Simulation summary

Calculations on the (001) Ni3In2Bi2 surface (C2/m) (slab thickness = 15.4 Å) with r²SCAN yield an electronic density of states near the Fermi level (within about 0.2 eV) of 0.468 states/eV per atom.
With GGA-PBE, we obtain for HfTiN2 (P4/mmm) an electronic density of states near the Fermi level (within about 0.4 eV) of 0.404 states/eV per atom.
Calculations on the S_N defect in Hf3ZrC2N2 (I4/mmm) (1 out of 8) with r²SCAN yield an electronic density of states near the Fermi level (within about 0.4 eV) of 0.213 states/eV per atom.
Calculations on a nanosheet of In4Se3S (Pmn2_1) (1-layer slab) with RPBE+D3 (remark: doubtful) yield a conduction band minimum below the vacuum level of 4.09 eV.
With r²SCAN, we obtain for ScInN2 (R-3m) an a-axis lattice constant of 3.258 angstrom, a cell parameter along the c axis of 15.66 angstrom, a ρ of 6.499 g/cm3, an average nearest-neighbour interatomic distance of 2.273 angstrom and a smallest interatomic separation of 2.256 angstrom.
Calculations on Hg2SO4 (P2/c) with r2SCAN+D3(BJ) yield a directionally averaged hole effective mass (harmonic mean) of 0.512 mₑ.
With HSE06@PBE, we obtain for GeSi5N8 (I-4) a calculated maximum gap around the Fermi energy of 5.064 eV and a calculated HOMO-LUMO gap of 5.064 eV.
Calculations on a neutral Ag-on-Pb antisite in Ag5Pb2O6 (P-31m) (26-atom cell, from the pure elements) with GGA-PBE (remark: doubtful: it includes the strain energy of another functional's geometry) yield a ΔEf of 2.61 eV.
With SCAN, we obtain for the (11-20) Cs2ClI surface (R-3m) (slab thickness = 10.0 Å) an ionisation energy of 5.30 eV.
With r²SCAN, we obtain for Th2SiGe (Pmc21) an electronic density of states near the Fermi level (within about 0.2 eV) of 0.462 states/eV per atom.
Calculations on a nanosheet of Bi2Sb2Se3Te3 (Pm) (1-layer slab) with PBE+D3(BJ) yield an average nearest-neighbour interatomic distance of 2.929 angstrom, a distance between the outermost atomic planes of 7.404 angstrom, an a-axis lattice constant of 4.170 angstrom and a b lattice parameter of 7.232 angstrom.
With GGA-PBE, we obtain for the (11-20) GaAlN2 surface (P3m1) (slab thickness = 9.4 Å) an ionisation energy of 5.82 eV.
Calculations on hcp Re (P63/mmc) with LDA (remark: doubtful) yield a mean Fermi speed of 5.238 10⁵ m/s.
With GGA-PBE, we obtain for the V_Cd^{×} defect in a sheet of Cd2HgCl6 (27-atom simulation cell, with respect to the elemental phases) a ΔEf of 5.04 eV.
Calculations on the V_Ti^{×} defect (next to 4 C and 2 N) in Ti2CN (P4/mmm) (32-atom simulation cell, with respect to the elemental phases) with GGA-PBE yield a ΔEf of 6.32 eV.
Calculations on a (0001) thin film of Cu2Al3 (t ≈ 10 Å, outermost Al atoms replaced with Ir) with GGA-PBEsol yield an average nearest-neighbour interatomic distance of 2.422 angstrom, a distance between the outermost atomic planes of 8.601 angstrom and a nearest-neighbor distance between a substituted site and the rest of the film of 2.424 angstrom.